Computed values

We ran r²SCAN+rVV10 on the reaction NH3 → NH2* + H* (dissociative adsorption) on GaN(10-10) surface, no adsorbates or surface termination groups (in-plane supercell area 0.99 nm²) and found that its r(H-N), bond formed, in the product geometry is 1.04 angstrom and its r(N-Ga), bond formed, in the product geometry is 1.90 angstrom.